Computed values

cubic La3SnC (Pm-3m, cubic) was studied in DFT-r2SCAN, where its plasma frequency ω_p equals 2.97 eV, its v_F,rms equals 4.46 ×10⁵ m/s and its ρλ equals 24.8 ×10⁻¹⁶ Ω m².